Ru$_2$Al$_3$ (I4/mmm), sheared by +1.12% between the [100] and [001] axes; PET-MAD-S 1.6 (machine-learned potential); lowest ω$_{opt}$(Γ) (< 0 if imaginary) 151.3 cm⁻¹
BeAg₂PbTe₃Se (P1); r2SCAN meta-GGA; lowest ω$_{opt}$(Γ) (< 0 if imaginary) 29.66 cm⁻¹
Pb$_2$SnSTe$_2$ (P3m1); CHGNet 0.3.0 (machine-learned potential); lowest ω$_{opt}$(Γ) (< 0 if imaginary) 15.29 cm⁻¹
PSCl (P3m1); r2SCAN+D3(BJ); lowest ω$_{opt}$(Γ) (< 0 if imaginary) 13.43 cm⁻¹
CuZr2 (C2/m), at 7.5 GPa; PET-MAD-S 1.6 (machine-learned potential); lowest ω$_{opt}$(Γ) (< 0 if imaginary) 88.04 cm⁻¹
TaIrCu (Cmcm); HSE06 hybrid DFT; lowest ω$_{opt}$(Γ) (< 0 if imaginary) 58.23 cm⁻¹
SnGeSi$_3$ (R3m); r2SCAN meta-GGA; lowest ω$_{opt}$(Γ) (< 0 if imaginary) 51.82 cm⁻¹; average lattice thermal conductivity at 300 K 37.41 W m-1 K-1; lattice thermal conductivity κ$_⊥$ (normal to c) at 300 K 44.80 W m-1 K-1; average lattice thermal conductivity of the isotopically pure crystal at 300 K 42.72 W m-1 K-1
TiAg (Pmma); EAM (force field); lowest ω$_{opt}$(Γ) (< 0 if imaginary) 65.42 cm⁻¹